DFT results

With r2SCAN, we obtain for UPa2Rb3N6 in C2/m an absolute value of the spin moment μS at the U site (SOC included) of 0.83 Bohr magnetons and a net μ_spin (SOC) of 0.92 μB per formula unit.

With r2SCAN, we obtain for Au2PdCr in Fm-3m a total magnetic moment per atom of 0.00 μB per atom.

Calculations on Bi4YLa3 in Cmmm with r2SCAN+rVV10 yield a resistivity × MFP, worst axis of 174 ×10⁻¹⁶ Ω m².

With r2SCAN, we obtain for PtRuMg4Si2 in P-6m2 a plasma frequency ωp of 4.92 eV, a root-mean-square Fermi velocity of 9.33 ×10⁵ m/s, a product of resistivity and mean free path of 19.9 ×10⁻¹⁶ Ω m², a plasma frequency along the direction where it is lowest of 0.51 eV, a maximum Drude plasma frequency of 6.02 eV and a resistivity–mean free path product along the best axis of 13.3 ×10⁻¹⁶ Ω m².

With HSE06, we obtain for BiAsSe3 in R3m a calculated bandgap energy of 0.77 eV.

With r2SCAN+rVV10, we obtain for SnAsTe3 in P21/m a volume of 31.2 Å³ per atom.

Calculations on ZrAl2Si in Cmcm with r2SCAN yield a volume of 16.6 Å³ per atom.

In the lab, Pt2SrAs2 (CaBe2Ge2 type, P4/nmm) shows a band gap of 0 eV (a metal, no gap). With r2SCAN, we obtain for Pt2SrAs2 in P21/c a calculated bandgap energy of 0.00 eV.